DD-PBE0 on HSE06 geometries predicts that Ni on Zr's site in monoclinic ZrO2 (P21/c) (charge 0, spin 1, about C1 symmetry, nucleus: Ni with 6 O at 1.86 to 2.18 Å, part of the defect and with the most spin) (remark: transition-metal guests' couplings missed their lab check; a lower, rearranged state exists; the orbital term is left out, and may be large) has a b(⁶¹Ni) (A∥ = a_iso + 2b) of -34.6 MHz.